{"formula": "tetragonal PbTiO3", "sg": "P4mm", "case": "interstitial Cr", "xc": "r²SCAN", "distance from the Cr atom to its nearest neighbour, O (charge +5) [Å]": 1.81, "distance from the Cr atom to its nearest neighbour, O (charge +4) [Å]": 1.87, "distance from the Cr atom to its nearest neighbour, O (charge +3) [Å]": 1.90, "distance from the Cr atom to its nearest neighbour, O (charge +2) [Å]": 1.93}
{"formula": "WC", "sg": "P-6m2, No. 187", "case": "vacancy-assisted nickel migration, on W's site, paired with a vacancy of W", "xc": "optB86b-vdW on r2SCAN geometries", "remark": "not checked against measurements", "solute-vacancy binding energy (positive if they attract) [eV]": 0.52}
{"formula": "NH2/hydroxylated m-HfO2(-111), OH density 2.3 nm⁻² terminal and 2.3 nm⁻² bridging", "case": "coverage 0.76 per nm², intact", "xc": "r2SCAN+rVV10", "deformation energy of the surface [eV]": 0.19, "deformation energy of the adsorbate [eV]": 0.03, "interaction energy of the deformed adsorbate and surface [eV]": -1.53, "nonlocal dispersion term of the adsorption energy [eV]": -0.16, "zero-point energy change on adsorption [eV]": 0.14, "highest harmonic wavenumber of the adsorbate [cm-1]": 3497}
{"formula": "Mn substituting for Cu at the metastable form of the Σ5 (310)[001] symmetric tilt grain boundary in θ-CuAl2", "case": "one solute atom per 0.91 nm²", "xc": "RPBE", "remark": "not checked against measurements", "Rice-Wang change in the work of separation per solute atom (negative if embrittling) (solute at its most stable site on either fracture surface) [eV]": 0.44}
{"formula": "fluorinated silicate glass (SiOF) containing 7 at.% F (Si36F8O68 cell)", "case": "one Xe atom, at one cell's bottleneck, in a ring of 7 Si and 7 O atoms, centred 2.47 Å from the nearest atom of the undisturbed glass, closest contact Xe to O 2.94 Å", "xc": "r2SCAN+rVV10", "remark": "not checked against measurements; the glass is a bond-switching model", "barrier to permeation (highest point of the easiest path through the glass, relative to the free gas) [eV]": 1.28, "barrier to diffusion (highest point of the easiest path through the glass, relative to the lowest site) [eV]": 1.62, "zero-point correction to the barrier to permeation [eV]": 0.02}
{"formula": "α-quartz SiO2", "case": "pair made of a boron-for-silicon substitution and a gallium-for-silicon substitution, charge -1, spin 1/2, about C1 symmetry, nucleus: Ga with 4 O at 1.78 to 1.91 Å, part of the defect, 1.91 Å from the atom with the most spin", "xc": "HSE06", "remark": "the isotropic part lacks core polarization", "isotropic ⁶⁹Ga hyperfine coupling a [MHz]": -76.5, "axial ⁶⁹Ga hyperfine coupling b (A∥ = a + 2b) [MHz]": 1.84}
{"formula": "Al ad-cluster of 3 atoms on a freestanding MoS2 sheet one layer thick, lacking one in 16 of its top S atoms", "case": "lowest flat-lying form", "xc": "r2SCAN+rVV10", "remark": "the flat form isn't level", "shortest Al-Al distance within the cluster [Å]": 2.63, "shortest distance to a surface S atom [Å]": 2.43, "net Bader charge on the cluster [e]": 2.52, "net Hirshfeld spin moment on the cluster [μB]": 0.6, "adhesion energy against the free cluster frozen in this shape (positive if bound) [eV]": 5.17}
{"formula": "Mo(110) (clean surface)", "case": "ordered monolayer of the phosphonic acid C12H27O3P (R-PO(OH)2 → RPO3H* + ½ H2, R = dodecyl)", "xc": "optB88-vdW on rev-vdW-DF2 geometries", "remark": "this kind of calculation missed its lab check", "packing density with the lowest energy per molecule (out of 3.58, 4.09 and 4.77) [molecules/nm²]": 4.77}
{"formula": "SiH2CH2CHCH2* → SiHCH2CHCH2* + H* step on the Ni-terminated δ-Ni2Si(100) slab (axes b < a < c)", "xc": "rev-vdW-DF2", "remark": "not checked against measurements", "reaction energy (each species adsorbed separately) [eV]": 0.41}
{"formula": "bare anatase TiO2(101)", "case": "ordered monolayer of the phosphonic acid C10H6F17O3P (R-PO(OH)2 → RPO3H* + H*, R = 1H,1H,2H,2H-perfluorodecyl, H* on a surface anion)", "xc": "BEEF-vdW on rev-vdW-DF2 geometries", "remark": "this kind of calculation missed its lab check", "packing density with the lowest energy per molecule (out of 2.07, 2.58 and 3.45) [molecules/nm²]": 3.45}
{"formula": "amorphous In-Ga-O with In:Ga = 1:1", "case": "Ga atom (bonded to 5 O; 3.39 Å from the defect) at interstitial H (charge -1; as H on metal; nearest metals Ga at 1.7 Å, Ga at 2.2 Å, In at 2.3 Å, In at 2.9 Å and Ga at 3.1 Å)", "xc": "r²SCAN", "remark": "not checked against measurements; a learned potential made the glass; usually not the lowest form at this charge; includes a lasting rearrangement of the glass; without the cell's charged background, about 0.2 eV higher per unit of positive charge; with the core hole its sign may differ", "initial-state Ga 1s binding-energy shift (relative to its element's mean in the defect-free film) [eV]": -0.34, "initial-state Ga 1s binding-energy shift (relative to the same atom without the defect) [eV]": -0.16}
{"formula": "solid Pd(C10H5F7NO)2 (C10H5F7NO has SMILES [O-]C(=Cc1ccccn1)C(F)(F)C(F)(F)C(F)(F)F)", "case": "molecular crystal, space group P21/c, 2 formula units per primitive cell", "xc": "rev-vdW-DF2", "remark": "this method missed its lab check on differences between like compounds; this functional's sublimation energies depend on the pseudopotentials", "static sublimation energy (no vibrations) [kJ/mol]": 161.7, "sublimation enthalpy at 298 K (estimated as the static energy minus 2RT) [kJ/mol]": 156.8, "energy to separate the crystal into unrelaxed molecules [kJ/mol]": 175.0, "energy change of a free molecule on relaxing from its shape in the crystal [kJ/mol]": -13.3}
{"formula": "benzaldehyde adsorbed on Si(100)-(2×1), with one H on each dimer atom", "case": "coverage 0.85 per nm², reacted: C7H7O (with H from the surface, on Si)", "xc": "ωB97M-V//r2SCAN+rVV10", "remark": "not checked against measurements; other products may be lower", "reactive adsorption energy from the gas (negative if exothermic) [eV]": -1.87}
{"formula": "La–Al co-doped polar o-phase Hf0.5Zr0.5O2 (Pca2_1) with La on 6.25% and Al on 6.25% of cation sites, compensated by vacancies on 3.12% of O sites", "case": "stress-free, one quasi-random Hf14Zr14La2Al2O62 cell, single domain, axis 1 the long one and 3 along the polarization as counted from fluorite", "xc": "r²SCAN", "remark": "not checked against measurements; the polar phase is strongly distorted", "elastic constant C44 [GPa]": 59, "elastic constant C55 [GPa]": 43, "elastic constant C66 [GPa]": 69}
{"formula": "Cu(111) with a terrace Cl coverage of 1.1 nm⁻²", "case": "etch step *CuCl + *Cl → CuCl2(g) (the Cu is an adatom, and takes Cl from the terrace), 0.88 nm² cell", "xc": "RPBE//r2SCAN+rVV10", "remark": "not checked against measurements; a higher saddle may lie on the way; the open-shell product is less sure; the saddle may be that of another motion", "overall barrier (largest rise from any state to a later one, desorption included) [eV]": 1.85}
{"formula": "amorphous In-Zn-O with In:Zn = 1:5", "case": "Zn atom (bonded to 4 O; 3.53 Å from the defect) at an O vacancy (charge 0; the missing O was bonded to 1 In and 3 Zn; nearest metals Zn at 1.6 Å, Zn at 1.7 Å, In at 2.2 Å, Zn at 2.6 Å and Zn at 3.1 Å)", "xc": "LAK on r2SCAN geometries", "remark": "such values missed their lab check; a learned potential made the glass", "quadrupole coupling C_Q of ⁶⁷Zn [MHz]": 15.0}